Computed values

DFT (r2SCAN) predicts that substitutional Ca on the Al site at the (10-10) IDB* in aluminum nitride (P63mc, no. 186) (q = -1) has a Bader charge of Ca (on the site nearest the fault plane) of 1.41 e, a distance from Ca to its nearest atom (on the site nearest the fault plane) of 2.168 Å, a Bader charge of Ca (far from the fault) of 1.41 e and a distance from Ca to its nearest atom (far from the fault) of 2.184 Å.